Computed values

Cd2(C4O4)(OH)2 (Pbca) by r2SCAN+rVV10 => shear modulus 21.5 GPa, Young's modulus 57.4 GPa, Poisson ratio 0.33, density 3.93 g/cm³, hydrostatic bulk modulus 55.7 GPa, universal anisotropy index 0.81
CaScHfPt2 (I-4m2) by DFT-r2SCAN => shear modulus 29.3 GPa, Young's modulus 80.5 GPa, Poisson ratio 0.37, density 9.65 g/cm³, hydrostatic bulk modulus 106 GPa, universal anisotropy index 0.32
ScZrMnCo3 (R3m) by DFT-r2SCAN => shear modulus 53.0 GPa, Young's modulus 140 GPa, Poisson ratio 0.32, density 7.15 g/cm³, hydrostatic bulk modulus 131 GPa, universal anisotropy index 1.2
Sr2LuBiO6 (P21/c) by DFT-r2SCAN => shear modulus 73.1 GPa, Young's modulus 186 GPa, Poisson ratio 0.27, density 7.50 g/cm³, hydrostatic bulk modulus 135 GPa, universal anisotropy index 0.08